First-principles data

gaseous HfCl3(dmp)⁺ (doublet, cation of: trichloro(3-dimethylaminopropyl)hafnium) was studied in ωB97X-D3(BJ), where its Hirshfeld charge on the Hf atom equals 0.67 e, its least positive Hirshfeld charge on one Cl atom equals -0.13 e, its most positive Hirshfeld charge on one Cl atom equals -0.12 e, its Hirshfeld charge on the 3-dimethylaminopropyl ligand equals 0.68 e, its Hirshfeld spin population on the Hf atom equals 0.11 and its lowest Hirshfeld spin population on one Cl atom equals 0.00.